Computed values

Formula, Symmetry, Case, Method, Lattice constant a [Å], Lattice constant b [Å], Lattice constant c [Å], Mean distance from the doped site to its 3 nearest neighbours [Å], Change in volume per atom [%]
α-SnS, Pnma, "Re substituting for Sn, 1 in 16", hybrid DFT (HSE06), 11.64, 3.989, 4.320, 2.378, -0.998